DFT results

HSE06 ΔSCF on r2SCAN geometries run on glassy InGaZnO4, Ga atom (neighbours O at 1.79, 1.85 and 1.86 Å; H at 1.61 Å; nearest metal Zn at 2.97 Å; 1.61 Å from the defect) at an O vacancy holding one H (charge +1; as H on metal; the missing O was bonded to 2 Ga and 1 Zn; nearest metals Ga at 1.8 Å, Zn at 2.0 Å, Ga at 2.8 Å, In at 2.9 Å and In at 3.4 Å) (remark: not checked against measurements; a learned potential made the glass; includes a lasting rearrangement of the glass; without the cell's charged background, about 0.2 eV higher per unit of positive charge) finished: core-level Ga 2p binding-energy shift (relative to its element's mean in the defect-free film) = -0.12 eV